{"formula": "helium–bromine neutral-atom pair in isolation", "case": "state: lowest found, energy reference: free atoms", "xc": "scalar-relativistic ωB97M-V", "remark": "not checked against measurements", "interatomic potential at 0.07 Å [eV]": 8452.5, "interatomic potential at 0.1 Å [eV]": 4952.5, "interatomic potential at 0.125 Å [eV]": 3448.9, "interatomic potential at 0.15 Å [eV]": 2505.4, "interatomic potential at 0.2 Å [eV]": 1432.7, "interatomic potential at 0.25 Å [eV]": 891.1}
{"formula": "gaseous COBr2⁺", "case": "doublet, in loosely held pieces, cation of: carbonyl bromide", "xc": "ωB97X-D3(BJ)", "zero-point energy EZP [eV]": 0.245}
{"formula": "gas-phase dissociation MoCp(CO)(NO)⁻ → Mo(CO)(NO)⁻ + Cp", "xc": "ωB97M-V//ωB97X-D3(BJ)", "remark": "not checked against measurements; spin-contaminated", "0 K dissociation energy [eV]": 4.93}
{"formula": "SiH4 on the Sc/Si-terminated ScSi(010) surface (c < a < b setting)", "xc": "rev-vdW-DF2", "remark": "this method missed its lab check", "adsorption energy E_ads (negative = bound) [eV]": -1.08}
{"formula": "clean TiN (100) facet", "case": "pentakis(dimethylamido)tantalum adsorbed, 1.16 nm² supercell, gas pressure 10 Pa", "xc": "transition-state theory on rev-vdW-DF2//r²SCAN+rVV10", "remark": "not checked against measurements; crowded by its periodic images", "common logarithm of the fraction of sites occupied by the intact molecule at equilibrium at 250 °C, disregarding reactions": -6.8}
{"formula": "CNH adsorbed on Al/Rh-terminated RhAl(110)", "xc": "optB88-vdW//rev-vdW-DF2", "remark": "the same calculation in rev-vdW-DF2 missed its lab check", "ΔEf (vs. CH4(g), NH3(g), H2(g)) [eV]": 1.82}
{"formula": "m-zirconia", "case": "vacancy–carbon complex (V_{O}–C_{O}), charge +1, spin 1/2, on the O site with 4 Zr at a mean 2.21 Å and the O site with 3 Zr at a mean 2.09 Å, about C1 symmetry, nucleus: Zr with 5 O at 2.05 to 2.18 Å and 1 C at 2.18 Å, 2.18 Å from the atom with the most spin", "xc": "HSE06", "remark": "this charge is never the stable one; the isotropic part is numerically unsure by about 3 MHz; the isotropic part lacks core polarization", "⁹¹Zr principal hyperfine coupling constant of smallest magnitude [MHz]": -9.92, "zirconium-91 principal hyperfine coupling (intermediate in magnitude) [MHz]": -12.4, "⁹¹Zr principal hyperfine coupling constant of largest magnitude [MHz]": -25.4}
{"formula": "In–P hydrolysis (cluster: In(OH)2(H2O)-PH2, model for: InP, reagent and solvent: water)", "case": "4 extra explicit H2O, pure water, hydrolysis reaction", "xc": "PBE0-D3(BJ)/SMD//B3LYP-D4", "remark": "this method missed its lab check; no saddle was found, so a constrained structure stands in for it; includes the metal's uptake of water; the metal may hold too few waters", "ΔG_TS2 relative to the free reactants (In-P breaking, T = 25 °C) [kJ mol⁻¹]": 106.7}
{"formula": "P substituting for Co at the Σ9 (221)[1-10] symmetric tilt grain boundary in fluorite CoSi2", "case": "A = 1.27 nm² per solute", "xc": "RPBE", "remark": "not checked against measurements", "Rice-Wang strengthening energy per solute atom (positive = strengthening, negative = embrittling), solute in its most stable site on either fracture surface [eV]": -1.59}
{"formula": "reaction Ti(CH3NCH2)(N(CH3)2)Cl2* → Ti(N(CH3)2)Cl2* + CH3NCH2* on Al-terminated γ-TiAl(110)", "xc": "rev-vdW-DF2", "Ti-N bond length in the transition state (breaking bond) [Å]": 3.36, "magnitude of the imaginary frequency at the transition state in the rigid-slab approximation [cm^-1]": 125, "Q_ads^TS (Bader, net) [e]": -2.34, "zero-point energy correction to the forward activation energy [eV]": -0.04}
{"formula": "m-hafnium oxide", "case": "hydrogen–vacancy complex (H_{i}–V_{O}), charge -2, spin 1/2, on the O site with 4 Hf at a mean 2.20 Å, about C1 symmetry, nucleus: O with 4 Hf at 2.11 to 2.27 Å, 2.27 Å from the atom with the most spin", "xc": "HSE06", "¹⁷O Fermi contact term [MHz]": -6.03, "¹⁷O anisotropic hfi parameter (A∥ − a)/2 [MHz]": -2.90, "N↑ − N↓ in the atom's Voronoi cell [electrons]": 0.040, "s-orbital spin population in the atom's PAW sphere [electrons]": 0.001, "Np↑ − Np↓ in the atom's PAW sphere [electrons]": 0.008}
{"formula": "α-cristobalite SiO2 (101) with silanol number αOH = 4.9 nm⁻² (single silanols)", "case": "C atom (in C6H15HfN2; bonded to H, N, C and Hf) of the adsorbed product of the step O-Hf(NEtMe)3* → O-Hf(NEtMe)(NMeCHMe)* + HNEtMe (earlier: Hf(NEtMe)4 binds at O-H and loses NEtMe as HNEtMe), surface concentration Γ = 0.61 nm⁻²", "xc": "r²SCAN+rVV10", "remark": "the product may have lower forms", "d_C-H [Å]": 1.10, "d_C-N [Å]": 1.47, "C-C bond distance [Å]": 1.52, "d_C-Hf [Å]": 2.19, "height above the topmost non-hydrogen atom of the adsorbate-free surface [Å]": 2.6}
{"formula": "NiGe (nickel germanide)", "sg": "Pnma", "case": "slip along [100] on the (010) plane, interplanar spacing at the slip plane 1.72 Å, lattice parameters b < a < c", "xc": "PBEsol on r²SCAN geometries", "remark": "not checked against measurements", "γ_usf with in-plane atomic positions held fixed and relaxation along the plane normal [mJ/m²]": 1737}
{"formula": "gaseous Cu(thd)", "case": "name: (2,2,6,6-tetramethyl-3,5-heptanedionato)copper", "xc": "r²SCAN-D4//ωB97X-D3(BJ)", "remark": "not checked against measurements; the double hybrid and the other functionals disagree", "IE_v [eV]": 7.23, "adiabatic ionization potential [eV]": 6.97}
{"formula": "near-interface regular oxygen atom, a-Al2O3 on a-InGa3Zn2O8", "case": "0.4 Å into the amorphous Al2O3 from interface 2, total charge +1, reaction: O-H → H on another O, sought towards the channel's middle", "xc": "HSE06", "remark": "one path at one site in one model; not checked against measurements", "back-reaction barrier, Eb,rev [eV]": 0.90}
{"formula": "c-[C(CHCH3)CHCHCHCH]* + O* → c-[C(CHCH2)CHCHCHCH]* + OH* on Ru(0001)", "xc": "harmonic transition-state theory on r²SCAN+rVV10//rev-vdW-DF2", "remark": "the same calculation in rev-vdW-DF2 missed its lab check on barriers", "log10 of the forward rate constant in s⁻¹ at 200 °C, per site at unit coverages": -2.6, "log10 of the forward rate constant in s⁻¹ at 300 °C, per site at unit coverages": 0.0, "log10 of the forward rate constant in s⁻¹ at 400 °C, per site at unit coverages": 1.9, "common logarithm of the rate constant of the back reaction in s⁻¹ per site, at 300 °C and unit coverages": 2.2}
{"formula": "β-gallium oxide", "case": "oxygen–silicon complex (O_{i}–Si_{Ga}), charge 0, spin 1/2, on the Ga site with 4 O at a mean 1.84 Å, about C1 symmetry, nucleus: Ga with 6 O at 1.93 to 2.12 Å, 2.6 Å from the atom with the most spin", "xc": "HSE06", "remark": "this charge is never the stable one", "⁶⁹Ga nuclear quadrupole coupling eQV_zz/h [MHz]": -15.7, "quadrupolar asymmetry parameter ηQ": 0.39, "N↑ − N↓ in the atom's Voronoi cell [electrons]": -0.004, "s-orbital spin population in the atom's PAW sphere [electrons]": -0.001, "Np↑ − Np↓ in the atom's PAW sphere [electrons]": -0.003}
{"formula": "titanium–cobalt neutral-atom pair in isolation", "case": "energies in the center-of-mass system, collision at zero impact parameter, lowest state found", "xc": "scalar-relativistic PBE0", "remark": "not checked against measurements", "internuclear separation at closest approach for E = 1 eV [Å]": 1.470, "internuclear separation at closest approach for E = 3 eV [Å]": 1.393, "internuclear separation at closest approach for E = 10 eV [Å]": 1.260, "internuclear separation at closest approach for E = 30 eV [Å]": 1.096, "internuclear separation at closest approach for E = 100 eV [Å]": 0.884, "internuclear separation at closest approach for E = 300 eV [Å]": 0.691}
{"formula": "P21/c Hf0.25Zr0.75O2 with 12.5% of the cations replaced by Y, charge-balanced by O vacancies at 3.12% site concentration", "case": "0 GPa, Zr21Hf7Y4O62 quasirandom supercell, single configuration", "xc": "HSE06", "remark": "not checked against measurements", "theoretical band gap (counting any defect levels) [eV]": 5.2}
{"formula": "gaseous MoCl3I", "case": "name: trichloroiodomolybdenum", "xc": "B2GP-PLYP-D3(BJ)//ωB97X-D3(BJ)", "remark": "the singlet is spin-contaminated, so the true gap is probably about twice this", "singlet–triplet electronic energy gap (ES − ET) [eV]": 0.34}
{"formula": "alpha-gallium nitride", "case": "substitutional bismuth impurity at the gallium site (Bi_{Ga})", "xc": "HSE06", "nearest-neighbour Bi–N distance, charge state +2 [Å]": 2.07, "off-center displacement of Bi (charge state +2) [Å]": 0.01, "nearest-neighbour Bi–N distance, charge state +1 [Å]": 2.16, "off-center displacement of Bi (charge state +1) [Å]": 0.02, "nearest-neighbour Bi–N distance, charge state 0 [Å]": 2.22, "off-center displacement of Bi (charge state 0) [Å]": 0.06}
{"formula": "gaseous InH2Cl", "case": "name: chlorodihydridoindium", "xc": "ωB97X-D3(BJ)", "In–H distance (center to ligand) [Å]": 1.700, "R_In–Cl [Å]": 2.334, "Cl–In–H angle [degrees]": 113, "angle subtended at In by two H atoms [degrees]": 134}
{"formula": "gas-phase reaction Al(CH3CH(CH2)CH3)2(Me-amd) → Al(CH3CH(CH2)CH3)2 + Me-amd", "case": "Me-amd: N,N'-dimethylacetamidinate", "xc": "a collision-limit estimate on PBE0-D3(BJ) with Lindemann falloff", "remark": "not checked against measurements", "lg(k_upper / s⁻¹) at 300 °C, 100 Pa of N2": -23.5}
{"formula": "oxygen–bismuth neutral-atom pair in isolation", "case": "μ < 0 if Bi is δ−, lowest-energy electronic solution found", "xc": "scalar-relativistic r²SCAN", "net electric dipole at a pair distance of 1.8 Å [D]": 3.36}
{"formula": "gaseous Ti(SH)2⁺", "case": "doublet, cation of: bis(sulfanyl)titanium", "xc": "ωB97X-D3(BJ)", "Ti partial atomic charge (Hirshfeld) [e]": 0.86, "Hirshfeld partial charge on each hydrosulfide ligand [e]": 0.08, "Hirshfeld ρs(Ti)": 1.06, "Hirshfeld spin population on each sulfanyl ligand": -0.03}
{"formula": "P2Sc3", "sg": "Pnma", "case": "r2SCAN-optimized geometry with lattice parameters b < a < c", "xc": "PBEsol", "average Fermi velocity [×10⁵ m/s]": 2.18}
{"formula": "otherwise uncovered Si0.5Ge0.5(001)-2×1, commensurate with the silicon lattice at −2.0% strain", "case": "reaction SiH3* → SiH2* + H* (decomposition of an adsorbed fragment; the group's H moves to a surface Si atom that is three or more bonds from its site, and its Si atom bonds to a surface Ge atom that is two bonds from its site) at the two atoms of one dimer (Si-SiH3 and Si-H), 2.36 nm² surface cell", "xc": "r²SCAN+rVV10", "remark": "a state with two lone dangling bonds may have a lower, spin-polarized form; one random arrangement of the alloy; the reference surface relaxed to a lower form", "length of the newly formed H-Si bond in the product [Å]": 1.49, "length of the newly formed Si-Ge bond in the product [Å]": 2.46}
{"formula": "fluorine–molybdenum neutral-atom pair in isolation", "case": "state: lowest found, energy reference: free atoms", "xc": "scalar-relativistic PBE0", "remark": "not checked against measurements", "interatomic potential at 1.1 Å [eV]": 26.70, "interatomic potential at 1.2 Å [eV]": 14.79, "interatomic potential at 1.3 Å [eV]": 7.382, "interatomic potential at 1.4 Å [eV]": 2.399, "interatomic potential at 1.5 Å [eV]": -1.034, "interatomic potential at 1.6 Å [eV]": -3.048}
{"formula": "organosilicate glass (SiCOH) with one methyl group to three Si (modelled as Si30C10O55H30)", "case": "one Ne atom", "xc": "transition-state theory on rev-vdW-DF2 on r²SCAN+rVV10 geometries", "remark": "not checked against measurements; the glass is a bond-switching model; uncertain by an order of magnitude or more; a real film may be far more permeable", "median log10 gas permeability over 5 cells (mol·m⁻¹·s⁻¹·Pa⁻¹, dilute limit, 25 °C)": -17.1, "median log10 gas permeability over 5 cells (mol·m⁻¹·s⁻¹·Pa⁻¹, dilute limit, 200 °C)": -15.7, "median log10 gas permeability over 5 cells (mol·m⁻¹·s⁻¹·Pa⁻¹, dilute limit, 400 °C)": -14.9}
{"formula": "InGaZnO4", "sg": "P2/m", "case": "Sn on Ga's site next to Zn on Ga's site, Ga and Zn ordered in rows, charge 0, atom: Zn with 5 O at 1.97 to 2.38 Å, part of the defect", "xc": "PBEsol ΔSCF on r²SCAN geometries", "remark": "such values missed their lab check, which had only other elements", "Zn 2p binding energy shift with respect to the pristine bulk [eV]": -0.05}
{"formula": "amorphous InGaZnO_x (In/Ga/Zn molar ratio 5/1/3)", "case": "O atom (bonded to 3 In; 2.91 Å from the defect) at an O vacancy holding one H (charge +1; as H on metal; the missing O was bonded to 2 In, 1 Ga and 1 Zn; nearest metals In at 2.0 Å, In at 2.2 Å, Zn at 2.5 Å, Ga at 2.8 Å and Zn at 3.6 Å)", "xc": "r²SCAN", "remark": "not checked against measurements; a learned potential made the glass; the structure isn't a minimum in HSE06; without the cell's charged background, about 0.2 eV higher per unit of positive charge; with the core hole its sign may differ", "initial-state O 1s binding energy relative to the average for oxygen in the defect-free film [eV]": -0.46, "change in the atom's initial-state O 1s binding energy on introducing the defect [eV]": -0.04}
{"formula": "interstitial O in amorphous Ga-Zn oxide (Ga:Zn = 5:1)", "case": "at a site where it rests at charge 0 as a peroxide ion, with O bonded to Ga at 1.94 Å, Ga at 2.27 Å, and O bonded to Ga at 1.92 Å, Zn at 2.25 Å, Ga at 2.32 Å", "xc": "DD-PBE0", "remark": "a learned potential made the glass; not checked against measurements, and a related check on crystals missed; a single hole may be bound too weakly; one site in one model", "effective electron correlation energy (U) [eV]": 0.12}